1. InSnSb (space group P3m1): SevenNet-0 (machine-learned potential) compression modulus 24 GPa